Computed values

Ti$_{3}$P [#223] by GGA-PBEsol => ΔE$_{f}$ -0.67 eV/atom
Rb3AuC4N4 [R3c] by r²SCAN+D3(BJ)-ATM (remark: doubtful: it includes the strain energy of another functional's geometry) => ΔE$_{f}$ -0.27 eV/atom
Zn$_{5}$SeTe$_{4}$ [#166] by GGA-PBEsol => ΔE$_{f}$ -0.20 eV/atom
TlAsF$_{6}$ [#148] by HSE => ΔE$_{f}$ -2.26 eV/atom
Mg4Mn4SnSi2Ge [I4mm] by GGA-PBEsol => ΔE$_{f}$ -0.16 eV/atom
Cd$_{3}$HgSb$_{4}$AsP$_{3}$ [#8] by MACE-MPA-0 (machine-learned potential) => ΔE$_{f}$ 0.12 eV/atom
NiRh$_{2}$ [#71] by MS2 (remark: doubtful: it includes the strain energy of another functional's geometry) => ΔE$_{f}$ 0.05 eV/atom
Ag$_{2}$HgGeTe$_{4}$ [#82] by HSE => ΔE$_{f}$ -0.20 eV/atom
CeSH [#194] by GGA-PBEsol => ΔE$_{f}$ -1.51 eV/atom
LaAgGaIn [#216] by vdW-DF3-opt2 => ΔE$_{f}$ -0.43 eV/atom
TaCuSn [#194] by PET-OMAD-S (machine-learned potential) => ΔE$_{f}$ 0.08 eV/atom
Mg2ScZrAu2In2 [P-4m2] by PET-OMat-S (machine-learned potential) => ΔE$_{f}$ -0.45 eV/atom
Ag$_{2}$Au$_{2}$SnPbO$_{4}$ [#5] by r²SCAN => ΔE$_{f}$ -0.63 eV/atom
NaLi$_{3}$Be$_{2}$Te$_{2}$S$_{2}$ [#8] by HSE => ΔE$_{f}$ -1.00 eV/atom
HfZr3S3Se5 [P3m1] by LDA (remark: doubtful: it includes the strain energy of another functional's geometry) => ΔE$_{f}$ -1.52 eV/atom
ZrNiSi [#186] by r²SCAN => ΔE$_{f}$ -0.90 eV/atom